Computed values

Calculations on CaMnSn2Br8 [P2/m] with r2SCAN+U+rVV10 yield a splitting between the top valence band and the next same-spin band of 0.05 eV.
Calculations on RbCeF4 [Pnma] with r2SCAN+U yield a splitting between the top valence band and the next same-spin band of 0.00 eV.